Calculated properties

crystal & theory & remark & acceptor ionization energy EA [eV] \\
\hline
(Mg, Ge)-codoped GaN (10^17.2 and 10^16.75 cm⁻³, respectively) grown at 600 °C with anion share 1 under a hydrogen partial pressure of 10^0 bar and post-annealed at 600 °C & HSE (33% exact exchange) & hydrogen from H2 or its compound with the anion, whichever gives it the lower chemical potential & 0.461 \\
Zn-doped GaAs (10^20.7 cm⁻³) grown at 1000 °C with an anion share of 0.75 & HSE (33% exact exchange) with charged-cell correction & - & 0.0236 \\
SnO2 grown in a hydrogen ambient (10^0 bar, 1300 °C, anion share 1) with Ga at a doping level of 10^16 cm⁻³ and given a post-growth anneal at 1000 °C & VASP (PBEsol with hybrid band edges) & hydrogen from H2 or its compound with the anion, whichever gives it the lower chemical potential & 0.708 \\
CuScO2, doped with 10^20.7 cm⁻³ Zn, grown at 1100 °C with anion share 1 and copper share 0.5 and 10^0 bar of hydrogen, annealed at 400 °C & VASP (PBEsol with hybrid band edges) & hydrogen from H2 or its compound with the anion, whichever gives it the lower chemical potential & 0.256 \\